Computed values

Formula  Space group  Method  Result
Mn3Cd2O8  C2/m  r2SCAN+U  modulus of rigidity 57 GPa; Young's modulus 153 GPa
YSe3  Cmcm  rev-vdW-DF2  density 5.83 g/cm3; E_hull (compound itself excluded from the hull) -8 meV/atom; DOS(EF) 0.202 per eV per atom
W2Bi3AsO12  P1  r2SCAN's bands fitted to HSE06's (with spin-orbit coupling)  HSE06+SOC band gap of the bands used 3.29 eV
Pd3Ru3Ta2  Pmmm  anisotropic Eliashberg theory in PBEsol, with spin-orbit coupling  anisotropic Migdal–Eliashberg critical temperature Tc with spin–orbit coupling (SOC) 0.0 K